Computed values

[LAK on r2SCAN geometries] amorphous InGaZnO4 (a-InGaZnO4), O atom (bonded to 1 In, 1 Ga and 2 Zn; 3.70 Å from the defect) at interstitial H (charge -1; as H on metal; nearest metals Zn at 1.7 Å, In at 1.9 Å, Zn at 2.4 Å, In at 3.1 Å and Ga at 3.5 Å) (remark: such values missed their lab check; a learned potential made the glass; usually not the lowest form at this charge): C_Q(¹⁷O) = -1.25 MHz